Relaxed structures from a DFT study of these cases:
- the reaction Sn(dmae)* + F* + Hdmae(g) → Sn(dmae)2* + HF(g) (dmae = 2-dimethylaminoethoxide) at a top Sn atom (originally bonded to 5 O and 1 F) on fluorinated rutile SnO2(110), with 9.3 F per nm²
- the reaction Sn(dmae)2* + 2 F* → Sn vacancy + SnF2(dmae)2(g) (dmae = 2-dimethylaminoethoxide) at a top Sn atom (originally bonded to 5 O and 1 F) on fluorinated rutile SnO2(110), with 9.3 F per nm²
- the reaction Sn* + 4 F* → Sn vacancy + SnF4(g) at a top Sn atom (originally bonded to 5 O and 1 F) on fluorinated rutile SnO2(110), with 9.3 F per nm²
- the reaction Sn* + 4 F* + 2 Hdmae(g) → Sn vacancy + SnF2(dmae)2(g) + 2 HF(g) (dmae = 2-dimethylaminoethoxide) at a top Sn atom (originally bonded to 5 O and 1 F) on fluorinated rutile SnO2(110), with 9.3 F per nm²
- a top Sn atom (originally bonded to 5 O and 1 F) carrying 1 dmae (the surface has 1 F fewer; dmae = 2-dimethylaminoethoxide) on fluorinated rutile SnO2(110), with 9.3 F per nm²
- a top Sn atom (originally bonded to 5 O and 1 F) carrying 2 dmae (the surface has 2 F fewer; dmae = 2-dimethylaminoethoxide) on fluorinated rutile SnO2(110), with 9.3 F per nm²

They can include metastable forms and reference structures, such as a clean host or a free molecule. Learned potentials proposed many of the starting structures, and made any amorphous part.

A slab (C8F22H20N2O86Sn48), relaxed in r2SCAN+rVV10 with the first 78 atoms held:
186
Lattice="11.7086 0 0 4.0184 10.9974 0 0 0 35" pbc="T T F"
F 2.622 1.834 6.001
F 5.241 3.667 6.001
F 7.865 5.499 6.001
F 10.487 7.33 6.001
F 13.108 9.16 6
F 4.019 10.996 6
F 7.162 0.92 6.77
F 9.783 2.751 6.77
F 12.404 4.586 6.769
F 3.317 6.419 6.77
F 5.939 8.251 6.77
F 8.559 10.085 6.769
Sn 11.705 0.003 7.896
Sn 2.618 1.837 7.897
Sn 5.239 3.67 7.898
Sn 7.86 5.502 7.898
Sn 10.481 7.336 7.897
Sn 13.102 9.168 7.897
O 9.626 0.187 8.003
O 4.697 1.655 8.011
O 12.247 2.02 8.004
O 7.318 3.487 8.01
O 3.159 3.853 8.006
O 9.939 5.321 8.011
O 5.781 5.686 8.006
O 12.56 7.154 8.012
O 8.402 7.519 8.005
O 3.473 8.987 8.01
O 11.023 9.352 8.005
O 6.094 10.82 8.011
Sn 5.851 0.004 8.1
Sn 8.472 1.837 8.101
Sn 11.093 3.67 8.098
Sn 13.714 5.503 8.1
Sn 4.627 7.336 8.1
Sn 7.248 9.169 8.099
O 7.161 0.921 9.353
O 9.782 2.755 9.352
O 12.402 4.587 9.352
O 3.316 6.42 9.352
O 5.937 8.254 9.352
O 8.558 10.087 9.352
O 11.704 0.006 9.982
O 2.617 1.838 9.983
O 5.239 3.671 9.983
O 7.86 5.503 9.983
O 10.481 7.336 9.983
O 13.102 9.17 9.983
Sn 1.308 0.92 11.277
Sn 3.929 2.753 11.277
Sn 6.55 4.586 11.278
Sn 9.171 6.419 11.278
Sn 11.792 8.252 11.277
Sn 14.413 10.085 11.277
O 9.217 0.772 11.363
Sn 7.162 0.921 11.416
O 5.106 1.071 11.364
O 11.839 2.604 11.364
Sn 9.783 2.753 11.415
O 7.727 2.903 11.363
O 2.751 4.437 11.364
Sn 12.404 4.586 11.414
O 10.348 4.736 11.364
O 5.373 6.27 11.362
Sn 3.317 6.42 11.415
O 12.969 6.569 11.362
O 7.994 8.103 11.363
Sn 5.938 8.252 11.415
O 3.882 8.402 11.363
O 10.614 9.936 11.362
Sn 8.559 10.085 11.415
O 6.503 10.235 11.362
O 11.706 0.004 12.594
O 2.618 1.837 12.595
O 5.239 3.671 12.595
O 7.86 5.504 12.595
O 10.482 7.336 12.595
O 13.102 9.169 12.594
O 7.158 0.914 13.45
O 9.76 2.735 13.465
O 12.403 4.582 13.451
O 3.317 6.414 13.453
O 5.953 8.255 13.458
O 8.586 10.099 13.48
Sn 11.704 0.001 14.63
Sn 2.622 1.834 14.627
Sn 5.244 3.656 14.627
Sn 7.859 5.504 14.619
Sn 10.485 7.336 14.622
Sn 13.1 9.176 14.63
O 9.66 0.149 14.704
O 4.663 1.685 14.69
O 12.277 1.98 14.719
O 7.295 3.534 14.698
Sn 11.079 3.658 14.745
O 3.182 3.817 14.714
O 9.914 5.357 14.704
O 5.801 5.651 14.715
O 12.54 7.185 14.708
O 8.428 7.487 14.709
O 3.454 9.015 14.696
O 11.048 9.306 14.707
O 6.071 10.851 14.709
Sn 5.883 0.022 14.841
Sn 8.43 1.809 14.824
Sn 13.71 5.498 14.767
Sn 4.633 7.339 14.754
Sn 7.276 9.188 14.764
O 7.146 0.928 16.119
O 9.786 2.748 16.065
O 12.384 4.579 16.054
O 3.319 6.426 16.054
O 5.954 8.279 16.06
O 8.555 10.091 16.138
O 2.667 1.773 16.719
O 5.259 3.607 16.701
O 7.863 5.509 16.698
O 10.46 7.367 16.704
O 13.097 9.193 16.706
O 4.016 10.983 16.722
Sn 1.306 0.914 17.94
Sn 6.554 4.572 17.919
Sn 9.181 6.402 17.927
Sn 11.799 8.262 17.927
Sn 3.938 2.742 17.956
O 2.758 4.395 17.999
O 5.405 6.252 18
O 12.943 6.588 18.028
O 3.855 8.438 18.042
Sn 14.388 10.1 17.98
O 11.863 2.564 18.05
Sn 9.788 2.74 18.11
O 7.722 2.937 18.107
Sn 12.406 4.58 18.127
O 10.329 4.757 18.069
Sn 3.314 6.412 18.117
Sn 5.917 8.249 18.101
O 9.215 0.748 18.155
O 8.019 8.066 18.168
O 10.629 9.896 18.23
Sn 8.602 10.063 18.223
O 6.516 10.262 18.201
O 5.077 1.073 18.363
Sn 7.194 0.994 18.849
F 5.065 3.944 19.223
F 2.547 1.906 19.307
F 7.856 5.53 19.297
F 10.53 7.253 19.28
F 13.205 8.989 19.278
F 4.046 10.988 19.315
F 9.779 2.73 20.038
F 12.449 4.569 20.046
F 3.326 6.365 20.038
F 5.801 8.159 20.035
O 6.43 2.209 20.361
O 11.915 10.952 20.408
H 7.705 7.934 20.684
H 11.138 9.065 20.749
N 8.585 9.867 20.684
H 6.473 10.07 20.721
H 3.371 0.603 20.84
H 5.961 5.439 20.884
H 4.142 2.871 21.047
H 9.46 7.961 20.996
H 7.705 3.678 21.061
C 7.348 10.557 21.137
H 5.614 0.608 21.244
C 8.516 8.462 21.168
C 11.139 10.079 21.172
C 7.194 2.759 21.377
C 9.7 10.534 21.437
H 3.337 4.373 21.571
H 7.963 2.072 21.753
C 3.99 3.564 21.891
C 5.646 5.396 21.94
H 4.808 6.083 22.033
H 11.635 9.994 22.147
H 8.322 8.493 22.246
H 7.298 10.5 22.229
N 5.258 4.073 22.334
H 9.459 10.365 22.495
C 6.288 3.12 22.597
H 6.487 5.73 22.551
H 3.512 2.99 22.692
H 5.825 2.207 22.981
H 6.968 3.521 23.358

A slab (C8F22H20N2O86Sn48), relaxed in r2SCAN+rVV10 with the first 78 atoms held:
186
Lattice="11.7086 0 0 4.0184 10.9974 0 0 0 35" pbc="T T F"
F 2.622 1.834 6.001
F 5.241 3.667 6.001
F 7.865 5.499 6.001
F 10.487 7.33 6.001
F 13.108 9.16 6
F 4.019 10.996 6
F 7.162 0.92 6.77
F 9.783 2.751 6.77
F 12.404 4.586 6.769
F 3.317 6.419 6.77
F 5.939 8.251 6.77
F 8.559 10.085 6.769
Sn 11.705 0.003 7.896
Sn 2.618 1.837 7.897
Sn 5.239 3.67 7.898
Sn 7.86 5.502 7.898
Sn 10.481 7.336 7.897
Sn 13.102 9.168 7.897
O 9.626 0.187 8.003
O 4.697 1.655 8.011
O 12.247 2.02 8.004
O 7.318 3.487 8.01
O 3.159 3.853 8.006
O 9.939 5.321 8.011
O 5.781 5.686 8.006
O 12.56 7.154 8.012
O 8.402 7.519 8.005
O 3.473 8.987 8.01
O 11.023 9.352 8.005
O 6.094 10.82 8.011
Sn 5.851 0.004 8.1
Sn 8.472 1.837 8.101
Sn 11.093 3.67 8.098
Sn 13.714 5.503 8.1
Sn 4.627 7.336 8.1
Sn 7.248 9.169 8.099
O 7.161 0.921 9.353
O 9.782 2.755 9.352
O 12.402 4.587 9.352
O 3.316 6.42 9.352
O 5.937 8.254 9.352
O 8.558 10.087 9.352
O 11.704 0.006 9.982
O 2.617 1.838 9.983
O 5.239 3.671 9.983
O 7.86 5.503 9.983
O 10.481 7.336 9.983
O 13.102 9.17 9.983
Sn 1.308 0.92 11.277
Sn 3.929 2.753 11.277
Sn 6.55 4.586 11.278
Sn 9.171 6.419 11.278
Sn 11.792 8.252 11.277
Sn 14.413 10.085 11.277
O 9.217 0.772 11.363
Sn 7.162 0.921 11.416
O 5.106 1.071 11.364
O 11.839 2.604 11.364
Sn 9.783 2.753 11.415
O 7.727 2.903 11.363
O 2.751 4.437 11.364
Sn 12.404 4.586 11.414
O 10.348 4.736 11.364
O 5.373 6.27 11.362
Sn 3.317 6.42 11.415
O 12.969 6.569 11.362
O 7.994 8.103 11.363
Sn 5.938 8.252 11.415
O 3.882 8.402 11.363
O 10.614 9.936 11.362
Sn 8.559 10.085 11.415
O 6.503 10.235 11.362
O 11.706 0.004 12.594
O 2.618 1.837 12.595
O 5.239 3.671 12.595
O 7.86 5.504 12.595
O 10.482 7.336 12.595
O 13.102 9.169 12.594
O 7.159 0.915 13.458
O 9.759 2.735 13.469
O 12.403 4.581 13.453
O 3.318 6.413 13.455
O 5.952 8.253 13.459
O 8.587 10.1 13.481
Sn 11.704 0.001 14.629
Sn 2.621 1.833 14.625
Sn 5.244 3.656 14.622
Sn 7.861 5.503 14.617
Sn 10.485 7.336 14.621
Sn 13.101 9.175 14.628
O 9.659 0.149 14.714
O 4.664 1.684 14.699
O 12.277 1.981 14.724
O 7.295 3.532 14.708
Sn 11.079 3.658 14.745
O 3.182 3.816 14.721
O 9.915 5.357 14.707
O 5.802 5.65 14.722
O 12.54 7.185 14.713
O 8.428 7.487 14.713
O 3.454 9.015 14.7
O 11.049 9.307 14.716
O 6.071 10.85 14.711
Sn 5.883 0.022 14.843
Sn 8.431 1.809 14.831
Sn 13.71 5.497 14.767
Sn 4.633 7.338 14.754
Sn 7.275 9.186 14.759
O 7.143 0.927 16.138
O 9.788 2.752 16.073
O 12.384 4.58 16.061
O 3.319 6.426 16.058
O 5.954 8.279 16.064
O 8.552 10.088 16.138
O 2.662 1.772 16.721
O 5.26 3.607 16.699
O 7.868 5.511 16.7
O 10.461 7.363 16.707
O 13.101 9.189 16.708
O 4.021 10.98 16.726
Sn 1.307 0.913 17.946
Sn 3.938 2.743 17.947
Sn 6.555 4.573 17.908
Sn 9.183 6.401 17.931
Sn 11.801 8.26 17.925
O 2.761 4.396 18.006
O 5.406 6.251 18.01
O 12.946 6.588 18.043
Sn 14.39 10.1 17.979
O 9.22 0.751 18.146
O 11.866 2.563 18.067
Sn 9.792 2.74 18.117
O 7.724 2.939 18.106
Sn 12.408 4.579 18.132
O 10.331 4.757 18.088
Sn 3.314 6.413 18.115
Sn 5.918 8.249 18.104
O 3.856 8.437 18.058
O 8.019 8.063 18.177
O 10.626 9.895 18.225
Sn 8.599 10.059 18.213
O 6.515 10.261 18.215
O 5.072 1.07 18.347
Sn 7.186 0.988 18.79
F 5.063 3.95 19.222
F 2.56 1.91 19.313
F 7.846 5.526 19.302
F 10.531 7.257 19.286
F 13.2 8.998 19.283
F 4.045 10.988 19.322
F 9.769 2.734 20.047
F 3.34 6.358 20.044
F 5.813 8.146 20.044
F 12.469 4.565 20.054
O 6.406 2.2 20.329
O 11.904 10.987 20.386
H 7.728 7.931 20.687
H 11.143 9.091 20.721
N 8.592 9.869 20.693
H 6.479 10.049 20.738
H 3.359 0.592 20.835
H 5.788 5.64 20.823
H 7.681 3.694 20.977
H 9.481 7.971 21.006
H 4.075 2.83 21.15
C 7.351 10.55 21.146
H 5.61 0.616 21.244
C 8.533 8.466 21.176
C 11.144 10.103 21.15
C 7.163 2.785 21.313
H 3.376 4.467 21.34
C 9.705 10.544 21.438
H 7.924 2.111 21.733
C 3.95 3.682 21.828
C 5.628 5.508 21.901
H 11.656 10.012 22.118
N 5.253 4.157 22.208
H 4.82 6.193 22.159
H 7.307 10.505 22.239
H 8.335 8.493 22.254
H 6.546 5.767 22.428
C 6.255 3.199 22.53
H 9.478 10.369 22.498
H 3.412 3.319 22.712
H 5.769 2.305 22.926
H 6.933 3.617 23.28

A slab (C8F22H20N2O86Sn48), relaxed in r2SCAN+rVV10 with the first 78 atoms held:
186
Lattice="11.7086 0 0 4.0184 10.9974 0 0 0 35" pbc="T T F"
F 2.622 1.834 6.001
F 5.241 3.667 6.001
F 7.865 5.499 6.001
F 10.487 7.33 6.001
F 13.108 9.16 6
F 4.019 10.996 6
F 7.162 0.92 6.77
F 9.783 2.751 6.77
F 12.404 4.586 6.769
F 3.317 6.419 6.77
F 5.939 8.251 6.77
F 8.559 10.085 6.769
Sn 11.705 0.003 7.896
Sn 2.618 1.837 7.897
Sn 5.239 3.67 7.898
Sn 7.86 5.502 7.898
Sn 10.481 7.336 7.897
Sn 13.102 9.168 7.897
O 9.626 0.187 8.003
O 4.697 1.655 8.011
O 12.247 2.02 8.004
O 7.318 3.487 8.01
O 3.159 3.853 8.006
O 9.939 5.321 8.011
O 5.781 5.686 8.006
O 12.56 7.154 8.012
O 8.402 7.519 8.005
O 3.473 8.987 8.01
O 11.023 9.352 8.005
O 6.094 10.82 8.011
Sn 5.851 0.004 8.1
Sn 8.472 1.837 8.101
Sn 11.093 3.67 8.098
Sn 13.714 5.503 8.1
Sn 4.627 7.336 8.1
Sn 7.248 9.169 8.099
O 7.161 0.921 9.353
O 9.782 2.755 9.352
O 12.402 4.587 9.352
O 3.316 6.42 9.352
O 5.937 8.254 9.352
O 8.558 10.087 9.352
O 11.704 0.006 9.982
O 2.617 1.838 9.983
O 5.239 3.671 9.983
O 7.86 5.503 9.983
O 10.481 7.336 9.983
O 13.102 9.17 9.983
Sn 1.308 0.92 11.277
Sn 3.929 2.753 11.277
Sn 6.55 4.586 11.278
Sn 9.171 6.419 11.278
Sn 11.792 8.252 11.277
Sn 14.413 10.085 11.277
O 9.217 0.772 11.363
Sn 7.162 0.921 11.416
O 5.106 1.071 11.364
O 11.839 2.604 11.364
Sn 9.783 2.753 11.415
O 7.727 2.903 11.363
O 2.751 4.437 11.364
Sn 12.404 4.586 11.414
O 10.348 4.736 11.364
O 5.373 6.27 11.362
Sn 3.317 6.42 11.415
O 12.969 6.569 11.362
O 7.994 8.103 11.363
Sn 5.938 8.252 11.415
O 3.882 8.402 11.363
O 10.614 9.936 11.362
Sn 8.559 10.085 11.415
O 6.503 10.235 11.362
O 11.706 0.004 12.594
O 2.618 1.837 12.595
O 5.239 3.671 12.595
O 7.86 5.504 12.595
O 10.482 7.336 12.595
O 13.102 9.169 12.594
O 7.157 0.911 13.444
O 9.765 2.734 13.467
O 12.403 4.577 13.453
O 3.32 6.41 13.453
O 5.954 8.253 13.457
O 8.588 10.098 13.479
Sn 11.7 0.002 14.628
Sn 2.625 1.83 14.627
Sn 5.246 3.653 14.625
Sn 7.859 5.508 14.619
Sn 10.489 7.331 14.626
Sn 13.101 9.173 14.632
O 9.659 0.146 14.703
O 4.664 1.684 14.683
O 12.28 1.98 14.725
O 7.298 3.538 14.696
O 3.183 3.815 14.72
O 9.915 5.352 14.701
O 5.801 5.65 14.716
O 12.544 7.183 14.697
O 8.432 7.49 14.715
O 3.457 9.015 14.697
O 11.049 9.302 14.712
O 6.064 10.85 14.707
Sn 5.885 0.019 14.847
Sn 8.429 1.81 14.812
Sn 11.081 3.655 14.752
Sn 13.711 5.496 14.767
Sn 4.633 7.336 14.754
Sn 7.275 9.19 14.761
O 7.15 0.941 16.102
O 9.791 2.728 16.072
O 12.384 4.582 16.061
O 3.312 6.431 16.057
O 5.959 8.27 16.056
O 8.528 10.118 16.133
O 2.678 1.763 16.723
O 5.262 3.599 16.698
O 7.873 5.512 16.698
O 10.486 7.337 16.706
O 13.116 9.176 16.709
O 15.712 10.992 16.724
Sn 1.309 0.909 17.939
Sn 6.568 4.558 17.909
Sn 9.194 6.403 17.93
Sn 11.793 8.28 17.944
O 11.866 2.559 18.046
Sn 3.94 2.746 17.956
O 2.762 4.393 18.008
O 5.403 6.223 17.972
Sn 14.401 10.083 17.978
Sn 9.786 2.722 18.115
O 7.727 2.919 18.105
Sn 12.403 4.583 18.135
O 10.326 4.746 18.084
Sn 3.314 6.41 18.12
O 12.942 6.596 18.05
Sn 5.941 8.216 18.093
O 3.88 8.43 18.066
O 10.613 9.918 18.058
O 8.041 8.076 18.169
Sn 8.596 10.086 18.223
O 6.505 10.247 18.19
O 9.199 0.714 18.251
O 5.09 1.097 18.412
Sn 7.187 0.976 18.901
F 5.113 3.885 19.238
F 2.558 1.898 19.307
F 7.859 5.533 19.288
F 10.525 7.282 19.292
F 13.213 9.014 19.286
F 4.053 10.982 19.318
F 9.831 2.71 20.044
F 3.348 6.347 20.04
F 5.877 7.998 20.02
F 12.452 4.555 20.052
O 11.472 10.606 20.354
O 6.626 2.225 20.451
H 6.291 9.844 20.618
N 8.417 9.987 20.723
H 5.98 5.489 20.846
H 7.885 7.944 20.751
H 2.92 0.488 20.894
H 7.811 3.82 21.028
H 9.623 8.272 20.979
H 5.138 0.907 21.116
H 4.237 2.96 21.092
C 7.049 10.429 21.116
C 8.617 8.602 21.208
C 7.374 2.887 21.405
C 9.31 10.901 21.503
C 10.794 10.61 21.568
H 8.207 2.291 21.803
H 3.414 4.377 21.773
C 5.72 5.468 21.917
C 4.13 3.587 21.992
H 4.865 6.13 22.03
H 10.973 9.634 22.039
H 6.944 10.283 22.196
H 7.179 0.362 22.267
H 8.474 8.593 22.295
N 5.396 4.146 22.371
H 6.578 5.85 22.474
H 8.938 10.877 22.538
C 6.473 3.244 22.631
H 3.749 2.942 22.79
H 6.063 2.323 23.051
H 7.151 3.697 23.364

A slab (C8F22H20N2O86Sn48), relaxed in r2SCAN+rVV10 with the first 78 atoms held:
186
Lattice="11.7086 0 0 4.0184 10.9974 0 0 0 35" pbc="T T F"
F 2.622 1.834 6.001
F 5.241 3.667 6.001
F 7.865 5.499 6.001
F 10.487 7.33 6.001
F 13.108 9.16 6
F 4.019 10.996 6
F 7.162 0.92 6.77
F 9.783 2.751 6.77
F 12.404 4.586 6.769
F 3.317 6.419 6.77
F 5.939 8.251 6.77
F 8.559 10.085 6.769
Sn 11.705 0.003 7.896
Sn 2.618 1.837 7.897
Sn 5.239 3.67 7.898
Sn 7.86 5.502 7.898
Sn 10.481 7.336 7.897
Sn 13.102 9.168 7.897
O 9.626 0.187 8.003
O 4.697 1.655 8.011
O 12.247 2.02 8.004
O 7.318 3.487 8.01
O 3.159 3.853 8.006
O 9.939 5.321 8.011
O 5.781 5.686 8.006
O 12.56 7.154 8.012
O 8.402 7.519 8.005
O 3.473 8.987 8.01
O 11.023 9.352 8.005
O 6.094 10.82 8.011
Sn 5.851 0.004 8.1
Sn 8.472 1.837 8.101
Sn 11.093 3.67 8.098
Sn 13.714 5.503 8.1
Sn 4.627 7.336 8.1
Sn 7.248 9.169 8.099
O 7.161 0.921 9.353
O 9.782 2.755 9.352
O 12.402 4.587 9.352
O 3.316 6.42 9.352
O 5.937 8.254 9.352
O 8.558 10.087 9.352
O 11.704 0.006 9.982
O 2.617 1.838 9.983
O 5.239 3.671 9.983
O 7.86 5.503 9.983
O 10.481 7.336 9.983
O 13.102 9.17 9.983
Sn 1.308 0.92 11.277
Sn 3.929 2.753 11.277
Sn 6.55 4.586 11.278
Sn 9.171 6.419 11.278
Sn 11.792 8.252 11.277
Sn 14.413 10.085 11.277
O 9.217 0.772 11.363
Sn 7.162 0.921 11.416
O 5.106 1.071 11.364
O 11.839 2.604 11.364
Sn 9.783 2.753 11.415
O 7.727 2.903 11.363
O 2.751 4.437 11.364
Sn 12.404 4.586 11.414
O 10.348 4.736 11.364
O 5.373 6.27 11.362
Sn 3.317 6.42 11.415
O 12.969 6.569 11.362
O 7.994 8.103 11.363
Sn 5.938 8.252 11.415
O 3.882 8.402 11.363
O 10.614 9.936 11.362
Sn 8.559 10.085 11.415
O 6.503 10.235 11.362
O 11.706 0.004 12.594
O 2.618 1.837 12.595
O 5.239 3.671 12.595
O 7.86 5.504 12.595
O 10.482 7.336 12.595
O 13.102 9.169 12.594
O 7.158 0.912 13.449
O 9.764 2.734 13.471
O 12.403 4.577 13.456
O 3.32 6.409 13.455
O 5.953 8.251 13.458
O 8.589 10.099 13.48
Sn 11.7 0.003 14.628
Sn 2.624 1.83 14.626
Sn 5.245 3.654 14.622
Sn 7.861 5.508 14.617
Sn 10.489 7.332 14.625
Sn 13.102 9.172 14.631
O 9.658 0.147 14.711
O 4.665 1.684 14.69
O 12.28 1.981 14.73
O 7.298 3.538 14.704
O 3.182 3.814 14.726
O 9.916 5.352 14.705
O 5.802 5.649 14.723
O 12.544 7.183 14.702
O 8.433 7.49 14.719
O 3.457 9.015 14.701
O 11.05 9.303 14.719
O 6.064 10.85 14.71
Sn 5.886 0.02 14.847
Sn 8.429 1.811 14.816
Sn 11.081 3.655 14.753
Sn 13.71 5.495 14.768
Sn 4.632 7.336 14.754
Sn 7.274 9.189 14.757
O 7.149 0.942 16.114
O 9.792 2.73 16.08
O 12.385 4.582 16.068
O 3.313 6.431 16.061
O 5.959 8.27 16.06
O 8.525 10.118 16.133
O 2.675 1.762 16.726
O 5.261 3.6 16.697
O 7.877 5.513 16.7
O 10.487 7.334 16.709
O 13.119 9.173 16.712
O 15.714 10.991 16.728
Sn 1.309 0.909 17.945
Sn 3.939 2.747 17.95
Sn 6.568 4.558 17.899
Sn 9.195 6.404 17.934
Sn 11.794 8.279 17.943
O 2.765 4.394 18.018
O 5.403 6.222 17.985
O 10.612 9.919 18.047
Sn 14.402 10.083 17.98
O 11.867 2.559 18.063
Sn 9.788 2.722 18.121
O 7.725 2.919 18.106
Sn 12.405 4.582 18.14
O 10.327 4.747 18.102
Sn 3.314 6.412 18.12
O 12.944 6.595 18.062
Sn 5.942 8.217 18.095
O 3.881 8.429 18.078
O 8.041 8.075 18.178
Sn 8.596 10.085 18.213
O 6.505 10.247 18.202
O 9.201 0.716 18.252
O 5.087 1.097 18.41
Sn 7.182 0.974 18.866
F 5.119 3.881 19.241
F 2.568 1.901 19.314
F 7.85 5.531 19.292
F 10.524 7.287 19.298
F 13.21 9.017 19.292
F 4.053 10.981 19.325
F 3.356 6.34 20.047
F 5.883 7.997 20.028
F 9.814 2.713 20.054
F 12.468 4.551 20.061
O 11.455 10.615 20.337
O 6.628 2.216 20.445
H 6.298 9.829 20.637
N 8.42 9.99 20.739
H 5.873 5.664 20.805
H 7.903 7.946 20.758
H 2.911 0.48 20.895
H 7.782 3.854 20.963
H 9.637 8.284 20.992
H 5.127 0.913 21.12
C 7.051 10.425 21.13
H 4.22 2.887 21.171
C 8.628 8.608 21.221
C 7.355 2.926 21.365
H 3.447 4.458 21.503
C 9.309 10.909 21.511
C 10.798 10.633 21.559
H 8.187 2.36 21.808
C 4.092 3.683 21.914
C 5.695 5.573 21.885
H 10.991 9.664 22.04
H 4.852 6.229 22.097
H 7.186 0.397 22.244
H 6.948 10.29 22.212
N 5.381 4.222 22.253
H 8.484 8.593 22.308
H 6.591 5.901 22.411
C 6.437 3.323 22.578
H 8.948 10.885 22.55
H 3.63 3.231 22.799
H 6.008 2.414 23.005
H 7.1 3.796 23.31

A slab (C8F22H20N2O86Sn48), relaxed in r2SCAN+rVV10 with the first 78 atoms held:
186
Lattice="11.7086 0 0 4.0184 10.9974 0 0 0 35" pbc="T T F"
F 2.622 1.834 6.001
F 5.241 3.667 6.001
F 7.865 5.499 6.001
F 10.487 7.33 6.001
F 13.108 9.16 6
F 4.019 10.996 6
F 7.162 0.92 6.77
F 9.783 2.751 6.77
F 12.404 4.586 6.769
F 3.317 6.419 6.77
F 5.939 8.251 6.77
F 8.559 10.085 6.769
Sn 11.705 0.003 7.896
Sn 2.618 1.837 7.897
Sn 5.239 3.67 7.898
Sn 7.86 5.502 7.898
Sn 10.481 7.336 7.897
Sn 13.102 9.168 7.897
O 9.626 0.187 8.003
O 4.697 1.655 8.011
O 12.247 2.02 8.004
O 7.318 3.487 8.01
O 3.159 3.853 8.006
O 9.939 5.321 8.011
O 5.781 5.686 8.006
O 12.56 7.154 8.012
O 8.402 7.519 8.005
O 3.473 8.987 8.01
O 11.023 9.352 8.005
O 6.094 10.82 8.011
Sn 5.851 0.004 8.1
Sn 8.472 1.837 8.101
Sn 11.093 3.67 8.098
Sn 13.714 5.503 8.1
Sn 4.627 7.336 8.1
Sn 7.248 9.169 8.099
O 7.161 0.921 9.353
O 9.782 2.755 9.352
O 12.402 4.587 9.352
O 3.316 6.42 9.352
O 5.937 8.254 9.352
O 8.558 10.087 9.352
O 11.704 0.006 9.982
O 2.617 1.838 9.983
O 5.239 3.671 9.983
O 7.86 5.503 9.983
O 10.481 7.336 9.983
O 13.102 9.17 9.983
Sn 1.308 0.92 11.277
Sn 3.929 2.753 11.277
Sn 6.55 4.586 11.278
Sn 9.171 6.419 11.278
Sn 11.792 8.252 11.277
Sn 14.413 10.085 11.277
O 9.217 0.772 11.363
Sn 7.162 0.921 11.416
O 5.106 1.071 11.364
O 11.839 2.604 11.364
Sn 9.783 2.753 11.415
O 7.727 2.903 11.363
O 2.751 4.437 11.364
Sn 12.404 4.586 11.414
O 10.348 4.736 11.364
O 5.373 6.27 11.362
Sn 3.317 6.42 11.415
O 12.969 6.569 11.362
O 7.994 8.103 11.363
Sn 5.938 8.252 11.415
O 3.882 8.402 11.363
O 10.614 9.936 11.362
Sn 8.559 10.085 11.415
O 6.503 10.235 11.362
O 11.706 0.004 12.594
O 2.618 1.837 12.595
O 5.239 3.671 12.595
O 7.86 5.504 12.595
O 10.482 7.336 12.595
O 13.102 9.169 12.594
O 12.403 4.585 13.449
O 7.157 0.916 13.467
O 9.758 2.736 13.463
O 3.316 6.416 13.452
O 5.948 8.254 13.454
O 8.587 10.102 13.475
Sn 11.705 0.003 14.629
Sn 2.621 1.836 14.629
Sn 5.242 3.658 14.628
Sn 7.858 5.503 14.619
Sn 10.483 7.338 14.619
Sn 13.101 9.177 14.628
O 9.658 0.152 14.706
O 4.665 1.685 14.699
O 12.275 1.983 14.709
O 7.293 3.53 14.703
Sn 11.079 3.66 14.74
O 3.183 3.819 14.706
O 9.913 5.358 14.697
O 5.8 5.651 14.709
O 12.539 7.188 14.703
O 8.426 7.486 14.697
O 3.453 9.018 14.69
O 11.048 9.311 14.707
O 6.072 10.853 14.701
Sn 8.435 1.812 14.833
Sn 13.71 5.499 14.766
Sn 4.631 7.339 14.755
Sn 7.273 9.186 14.751
Sn 5.877 0.02 14.851
O 12.386 4.579 16.05
O 9.791 2.757 16.061
O 3.319 6.426 16.054
O 5.952 8.282 16.052
O 8.548 10.072 16.121
O 7.148 0.925 16.152
O 2.649 1.801 16.714
O 5.256 3.619 16.705
O 7.852 5.521 16.693
O 10.463 7.36 16.692
O 13.099 9.196 16.699
O 4.029 10.98 16.714
Sn 1.308 0.923 17.935
Sn 6.546 4.582 17.924
Sn 9.18 6.406 17.912
Sn 11.805 8.253 17.915
Sn 3.941 2.748 17.963
O 2.757 4.399 17.99
O 5.407 6.263 17.994
O 12.946 6.587 18.017
O 3.854 8.441 18.029
Sn 14.393 10.105 17.97
O 9.237 0.763 18.09
O 11.863 2.568 18.051
Sn 9.791 2.754 18.114
O 7.734 2.963 18.072
Sn 12.408 4.581 18.122
O 10.331 4.766 18.057
Sn 3.316 6.412 18.119
Sn 5.91 8.258 18.095
O 5.046 1.047 18.215
O 8.012 8.065 18.157
O 10.613 9.873 18.168
Sn 8.586 10.054 18.208
O 6.507 10.267 18.19
Sn 7.18 0.962 18.673
F 5.035 3.993 19.235
F 2.561 1.91 19.302
F 7.86 5.546 19.288
F 10.528 7.256 19.266
F 13.216 8.979 19.26
F 4.045 10.996 19.305
F 9.765 2.758 20.04
F 12.414 4.594 20.037
F 3.33 6.394 20.035
F 5.815 8.195 20.029
O 6.293 2.103 20.155
O 11.931 10.979 20.271
H 7.735 7.971 20.648
H 7.466 3.711 20.722
H 11.206 9.086 20.706
N 8.632 9.897 20.661
H 6.523 10.139 20.717
H 3.452 0.655 20.837
H 9.486 7.985 20.986
C 6.992 2.806 21.123
H 6.451 5.837 21.129
C 8.543 8.493 21.142
C 11.203 10.117 21.09
C 7.411 10.609 21.128
H 5.664 0.616 21.272
C 9.768 10.539 21.416
H 7.794 2.208 21.573
H 4.982 3.324 21.762
H 4.814 5.59 21.751
C 5.856 5.69 22.047
H 11.737 10.072 22.048
C 5.969 3.258 22.221
H 8.332 8.525 22.217
H 7.37 10.547 22.22
H 9.56 10.305 22.468
H 8.397 4.693 22.593
H 5.975 6.59 22.653
N 6.294 4.536 22.793
H 5.94 2.502 23.014
C 7.612 4.642 23.367
H 7.815 3.773 23.994
H 7.677 5.547 23.973
